Computed values

RPBE run on C at the coincidence interface of Ru(0001) with TiN(001), one solute atom per 1.01 nm², matched at 16:11 surface cells, rotated by 4.3°, TiN strained by 3.1% and -0.2% (remark: not checked against measurements; an idealized interface, with no sites tried inside the TiN) finished: min E_seg vs. interstitial solute in bulk Ru (E_seg < 0: segregation favored) = -1.00 eV
RPBE+D4 run on boron at the coincidence interface joining Ru(0001) to a graphene bilayer, one solute per 0.82 nm² of interface, 13:16 surface-cell match, rotation angle 13.9°, graphene under -1% and -1% in-plane strain (remark: not checked against measurements; an idealized interface, with no sites tried inside the graphene; its dispersion energy is unsure; its electronic state is unsure) finished: min E_seg vs. interstitial solute in bulk Ru (E_seg < 0: segregation favored) = -0.34 eV